Calculated properties

interstitial H in amorphous InGaZnO4, charge -1, as a hydroxyl whose O is bonded to Ga at 1.92 Å, Ga at 2.06 Å, with the next O 2.07 Å from H by r²SCAN (remark: a learned potential made the glass; this method's wavenumbers just missed their lab check) → O-H stretching frequency in the harmonic approximation 3469 cm⁻¹, r(O–H) 0.979 angstrom, Bader charge of H 0.60 e
Cl-substituted rutile TiO$_{2}$(110) (initially bare, 7.8 O/nm² replaced, 2 Cl per O), reaction O(surface) + Cl2(g) → 2 Cl(surface) + 1/2 O2(g), A = 1.15 nm² per surface cell by RPBE//r2SCAN+rVV10 (remark: not checked against measurements; a rebuilt layer, which a real surface needn't reach; sensitive to the slab's thickness) → average reaction energy from zero to this coverage 0.80 eV
gaseous iPrCp, name: isopropylcyclopentadienyl radical by binary-encounter-Bethe (BEB) theory on Hartree-Fock orbitals with an ωB97M-V threshold (remark: not checked against measurements; its ionization threshold is unsure) → E(σ$_{max}$) for electron-impact ionization 74 eV
slab model of the monoclinic Hf$_{0.5}$Zr$_{0.5}$O$_{2}$ (-111) surface (P21/c, free-standing, 5 cation layers), layered Hf/Zr ordering, 5 adsorbed H$_{2}$O per face, 44 Å² surface cell by LDA on r2SCAN+rVV10 geometries (remark: the same calculation in r2SCAN+rVV10 missed its lab check) → surface energy γ (mean of both faces, relative to the crystal and free H2O at 0 K) -1.3 J m-2, adsorption energy per H$_{2}$O relative to the bare film (negative if favorable) -1.424 eV
molecular N$_{2}$ at an interstitial site in a-Ga-Zn-O (Ga:Zn atomic ratio 5:1), at a site next to a void, relaxing in charge state 0 to molecular N$_{2}$ with one N not bonded to any metal and the other bonded to Ga at 2.27 Å, Fermi level at the CBM, relative to N$_{2}$ gas by HISS (remark: a learned potential made the glass; not checked against measurements; without dispersion; one site in one model) → energy of formation for charge state 0 1.07 eV
β-Si3N4(0001) with 6.0 NH2 and 6.0 NH per nm², reaction N-H* + Sn(NMe2)4 → N-Sn(NMe2)3* + HNMe2 (first ligand exchange), 1.50 nm² cell by r2SCAN+rVV10 → d(Sn-N) of the new bond, product 2.02 angstrom
Pnma Rh2Si(010) with 12.4 O atoms per nm², deposited at random and annealed, arithmetic mean, n = 2 samples, simulation cell 80 Å² in area by PBEsol + Boltzmann transport (remark: the same calculation in r2SCAN missed its lab check on pure metals; a wider cell would probably scatter more; some of the deposited atoms didn't stay) → 1 - p (0 for a specular surface) 0.696, one surface's contribution to (ρ − ρ$_{0}$)d in a thick film, averaged over all current directions 15.82 μΩ cm nm, dρ/d(1/t) per surface in the thick-film limit, J ∥ [100] 20.96 μΩ cm nm, dρ/d(1/t) per surface in the thick-film limit, J ∥ [001] 10.69 μΩ cm nm
rutile germanium oxide [P4$_{2}$/mnm], V$_\text{O}$–V$_\text{O}$ center, in the q = 0 charge state by r²SCAN (remark: the vacancy's electrons may be shared out unevenly) → Bader charge on a single Ge atom at 3.3 Å from the defect centre 2.48 e, average net Bader charge of 6 oxygen atoms at a distance of 3.6 Å from the defect centre -1.28 e, average net Bader charge of 2 oxygen atoms at a distance of 3.7 Å from the defect centre -1.29 e, Bader charge on a single O atom at 5.1 Å from the defect centre -1.31 e
β-ZrF4(100) with one added ZrF4 unit, added Zr atom (originally bonded to 6 F) carrying 3 C2H5 (the surface has 3 F fewer), 1.54 nm² cell by r2SCAN+rVV10 → Bader partial charge on the zirconium atom 2.24 e, sum of the Bader charges of the ligands -1.37 e, displacement of the Zr atom toward the vacuum 0.92 angstrom, d$_{min}$(Zr–surface) 2.20 angstrom, residual coordination number of the Zr atom to the surface 2
Sr-doped, O-deficient tetragonal ZrO$_{2}$ (P42/nmc) with Sr on 3.12% of cation sites and compensating vacancies on 1.56% of O sites, +2% biaxial strain relative to the polar phase's (111) plane, lowest-energy orientation for this phase, one Zr$_{31}$SrO$_{63}$ SQS cell by r2SCAN+rVV10 (remark: this method missed its lab check; the tetragonal cell is distorted, and is tetragonal only on average) → average low-frequency dielectric constant at constant strain 31.2, static permittivity normal to the film at fixed strain, with its fourfold axis at about 55° to the film's normal 28.1, lowest principal static dielectric constant at constant strain 22.2, middle eigenvalue of the static dielectric tensor at fixed strain 32.8, largest principal static ε$_{r}$ at constant strain 38.5
V_O in amorphous In-Ga-Zn-O (In:Ga:Zn = 5:1:3 at. ratio), 168-atom supercell, sample 5, E$_{F}$ at the CBM, referenced to ½O$_{2}$ by HSE (remark: a learned potential made the glass; not checked against measurements) → E$_{f}$ at the most stable site (q = +2) 1.48 eV
gaseous AlC8H17O2, the monomer of Al2(C4H7O2)2(Et)4 (C4H7O2 has SMILES CC(=O)C(C)[O-]), from the crystal with space group P-1, 2 formula units per primitive cell, an ordered model of a disordered crystal by rev-vdW-DF2 → permanent electric dipole moment (μ) 5.13 D
aluminum arsenide (AlAs), point defect Au$_\text{Al}$, atoms exchanged with reservoirs of the pure elements by r2SCAN with HSE06 band edges (remark: not checked against measurements) → E$_{form}$ (E$_{F}$ at midgap) 2.80 eV, most stable charge state with the Fermi level at midgap -1 e
gallium(III) arsenide (GaAs), point defect S$_\text{As}$ by HSE06 + a hydrogenic model with r2SCAN's band mass (remark: spin-orbit coupling matters here, and is left out; this method missed its lab check) → (+1/0) level relative to the valence band maximum 1.36 eV, (+1/0) level's depth below the conduction band minimum 0.00 eV; vs experimental value: GaAs (F-43m): defect level below the conduction band 5.87 meV (for S, donor, As site), defect level below the conduction band 0.006 eV (for S, simple donor)
reaction Ti(CH3CH(CH3)OH)(CH3CH(CH3)O)2(NH2)* → Ti(CH3CH(CH3)O)2(NH2)* + CH3CH(CH3)OH* on N/Ti-terminated TiN(100) by rev-vdW-DF2 → breaking Ti-O bond distance at the TS 3.65 angstrom, TS imaginary mode frequency with a frozen slab (absolute value) 49 cm⁻¹, Bader charge on the adsorbate in the transition state (net) -0.31 e, ZPE correction to the forward barrier -0.04 eV
180° DW on (10-10) in wurtzite-type CdSe, IDB* (zigzag) inversion domain wall, biaxial strain -3% normal to the polar axis by r2SCAN+rVV10 (remark: not checked against measurements; small changes of the gap are unreliable) → calculated E$_{gap}$ (of a single domain, on the supercell's k-mesh) 1.0 eV, calculated E$_{gap}$ (with the walls, on the supercell's k-mesh) 1.0 eV, VBM shift relative to a single domain 0.01 eV, CBM relative to the single-domain CBM 0.04 eV
(101) surface of α-cristobalite SiO$_{2}$ with a single-silanol density of 4.9 nm⁻², C atom (bonded to 2 H, N and C) of intact adsorbed AlH3(NEtMe2), coverage = 0.61/nm2 by r2SCAN ΔSCF on r2SCAN+rVV10 geometries (remark: not checked against measurements) → core-level C 1s binding-energy shift (relative to C bonded to 2 H, N and C in gaseous AlH3(NEtMe2)) -0.42 eV, initial-state part of the C 1s shift (relative to C bonded to 2 H, N and C in gaseous AlH3(NEtMe2)) 0.19 eV, final-state (screening) part of the C 1s shift (relative to C bonded to 2 H, N and C in gaseous AlH3(NEtMe2)) -0.61 eV
4H-silicon carbide, N$_\text{i}$–N$_\text{i}$ center, 4H polytype, charge +1, spin 1/2, about C1 symmetry, nucleus: Si with 4 C at 1.85 to 1.90 Å, 2.77 Å from the atom with the most spin by HSE (remark: this charge is never the stable one; the isotropic part lacks core polarization) → smallest-magnitude principal value of the ²⁹Si hyperfine tensor -80.9 MHz, ²⁹Si hyperfine parameter A$_{2}$ (principal values ordered by magnitude) -81.1 MHz, largest-magnitude principal value of the ²⁹Si hyperfine tensor -125 MHz
the gas-phase reaction BH3 → BH + H2 by transition-state theory on CCSD(T)//ωB97M-V with Lindemann falloff (remark: the same calculation in ωB97M-V missed its lab check on main-group rates) → log10 of the rate constant in s⁻¹ at 300 °C in 100 Pa of N$_{2}$ -20.6
interstitial H near the interfaces of the ZrO$_{2}$/SiO$_{2}$ stack on Si(001), 1.0 Å into the Si from interface 1, the upper (001) face of Si against SiO2, bonded to 2 Si at charge +1, bonded to 1 Zr at charge -1 by HSE (remark: one site in one model; its depth differs with its charge; this method missed its lab check) → energy of the +1/-1 charge transition level above the valence-band maximum of silicon 0.13 eV, trap depth below the Si conduction band, +1/-1 transition 1.00 eV, E$_{t}$ − E$_{v}$ (+1/-1), a-SiO$_{2}$ 4.10 eV, CTL (+1/-1) depth below the a-SiO$_{2}$ CBM 3.38 eV, E$_{t}$ − E$_{v}$ (+1/-1), a-ZrO$_{2}$ 3.22 eV, CTL (+1/-1) depth below the a-ZrO$_{2}$ CBM 1.84 eV
Bi-doped m-ZrO$_{2}$ (P21/c), 6.25 cat% Bi, with 1.56% compensating O vacancies, zero pressure, one Zr$_{30}$Bi$_{2}$O$_{63}$ SQS by GGA-PBEsol (remark: not checked against measurements) → energy referenced to the polar Pca21 structure -33.8 meV per formula unit
the reaction MoO(OH)Br2* → MoOBr2* + OH* on Si-terminated tetragonal MoSi2(112) by r2SCAN+rVV10//rev-vdW-DF2 (remark: this method puts whole depositions too far uphill; the surface itself rearranges) → reaction energy with each species adsorbed separately -0.79 eV
SiCl overlayer on the Si-terminated (011) face of IrSi (b < a < c axis setting), lateral cell area: 1.57 nm² by r2SCAN+rVV10//rev-vdW-DF2 (remark: not checked against measurements) → ΔE$_{f}$ per adsorbate at θ = 7.6 nm⁻² (ref. SiH$_{4}$(g), HCl(g), H$_{2}$(g)) -1.80 eV, ΔE$_{f}$ per adsorbate at θ = 10.2 nm⁻² (ref. SiH$_{4}$(g), HCl(g), H$_{2}$(g)) -1.49 eV
yttrium-doped wurtzite Al$_{0.67}$Sc$_{0.33}$N (16.7% of cation sites), (0001) film, in-plane biaxial strain 0%, a single quasi-random Al$_{24}$Sc$_{16}$Y$_{8}$N$_{48}$ configuration by r²SCAN (remark: not checked against measurements) → static k value perpendicular to the c-axis at fixed strain 10.68, static dielectric constant parallel to c at constant strain, ε$_{∥}$^S 15.66